Computed values

Formula	Case	Functional	Remark	C_Q(¹¹⁵In) [MHz]	Quadrupolar asymmetry
a-InGaZnO4 at a low density of 5.24 g/cm³	In atom (bonded to 5 O; 2.55 Å from the defect) at an O vacancy holding two H (charge +2; as one H on metal and a hydroxyl; the missing O was bonded to 2 Ga and 1 Zn; nearest metals Ga at 1.8 Å, Zn at 2.0 Å, Ga at 2.7 Å, Zn at 3.1 Å and Zn at 3.6 Å)	r2SCAN meta-GGA	such values missed their lab check, which had only other elements; a learned potential made the glass	273	0.36